Computed values

CH3CH(a) → CH2CH(a) + H(a) on the Si-terminated (112) face of the tetragonal polymorph of MoSi2 by harmonic transition-state theory on rev-vdW-DF2 (remark: this method missed its lab check on barriers) → log10 of the forward rate coefficient in s⁻¹ at 200 °C 2.1, log10 of the forward rate coefficient in s⁻¹ at 300 °C 4.0, log10 of the forward rate coefficient in s⁻¹ at 400 °C 5.3, log10 of the backward rate constant in site⁻¹ s⁻¹ at 300 °C and unit coverages 2.8